Simulation summary

When Sc3Mn4Fe14In4Sn14 (space group Amm2) is calculated with DFT-r2SCAN, the formation energy is -0.10 eV per atom.

We ran DFT-r2SCAN on Ti14Nb5O4N17 (space group P3m1) and found that its formation energy is -1.93 eV per atom.

When Li2BaGeS4 (space group I-42m) is calculated with DFT-r2SCAN, the formation energy is -1.46 eV per atom.

When Ba2IrPtSi2 (space group Cmc21, No. 36) is calculated with DFT-r2SCAN, the formation energy is -0.94 eV per atom.

When ZrAg3 (space group I4/mmm, No. 139) is calculated with DFT-r2SCAN, the formation energy is 0.02 eV per atom.

When Hf7N8 (space group P-1, No. 2) is calculated with DFT-r2SCAN, the formation energy is -1.91 eV per atom.

We ran r2SCAN+rVV10 on Li3SbS4 (space group Pmn21) and found that its formation energy is -0.99 eV per atom.

When TiSnSeS2 (space group Pnma, No. 62) is calculated with r2SCAN+rVV10, the formation energy is -1.07 eV per atom.

We ran DFT-r2SCAN on NiFeTi3Mo17S39 (space group P1, No. 1) and found that its formation energy is -0.95 eV per atom.

We ran rev-vdW-DF2 on Ta5Re2Se2 (space group I4/mmm, No. 139) and found that its formation energy is -0.39 eV per atom.

When TiTa2Au (space group P4/nmm) is calculated with DFT-r2SCAN, the formation energy is -0.22 eV per atom.

We ran DFT-r2SCAN on CaLaZn(PO4)F4 (space group I-4) and found that its formation energy is -3.29 eV per atom.

When ThMg35B72 (space group Cm, No. 8) is calculated with DFT-r2SCAN, the formation energy is -0.14 eV per atom.

When Hf6Ta2PbSnB14 (space group P3m1, No. 156) is calculated with DFT-r2SCAN, the formation energy is -0.85 eV per atom.

When L12 LuPd3 is calculated with r2SCAN+rVV10, the formation energy is -0.93 eV per atom.

We ran DFT-r2SCAN on ScS2 (space group Immm) and found that its formation energy is -1.72 eV per atom.

When AlVSiO6 (space group I-42d, No. 122) is calculated with DFT-r2SCAN, the formation energy is -2.81 eV per atom.

We ran r2SCANh on Mg2Cr8Pd9Pt4Cu (space group P4/mmm) and found that its formation energy is -0.41 eV per atom.

When NaGdAg8Cd2Sn4Se8S8 (space group C2, No. 5) is calculated with r2SCAN+rVV10, the formation energy is -0.53 eV per atom.

We ran DFT-r2SCAN on TaNb2O6 (space group P21/c) and found that its formation energy is -2.82 eV per atom.

We ran r2SCANh on Hg2Ta2O7 pyrochlore and found that its formation energy is -2.16 eV per atom.

When Mg2CdF6 (space group P42/mnm, No. 136) is calculated with DFT-PBEsol, the formation energy is -3.06 eV per atom.

When Tl8Al4Si2Te3S11 (space group P1, No. 1) is calculated with r2SCAN+rVV10, the formation energy is -0.77 eV per atom.

When MgInF5 (space group C2/c) is calculated with DFT-r2SCAN, the formation energy is -3.23 eV per atom.

When Ta2W2O11 (space group C2/m) is calculated with r2SCAN+rVV10, the formation energy is -2.68 eV per atom.

We ran DFT-r2SCAN on Sr8Ca8Y7Ru8O45(BO3) (space group P1, No. 1) and found that its formation energy is -2.67 eV per atom.

We ran DFT-r2SCAN on La3CSb (space group P63/mmc) and found that its formation energy is -0.77 eV per atom.

We ran DFT-PBEsol on Tl2Cu5Te5 (space group Cmcm, No. 63) and found that its formation energy is -0.10 eV per atom.

When Sc9B6N4H4 (space group P3m1) is calculated with DFT-r2SCAN, the formation energy is -1.27 eV per atom.

We ran DFT-r2SCAN on Ti2RuAg2 (space group I4/mmm) and found that its formation energy is -0.23 eV per atom.

When Li4CaAs2 (space group R-3m, No. 166) is calculated with r2SCAN+rVV10, the formation energy is -0.99 eV per atom.

When Cs7K2Ag3As2I6 (space group R-3m, No. 166) is calculated with r2SCAN+rVV10, the formation energy is -1.25 eV per atom.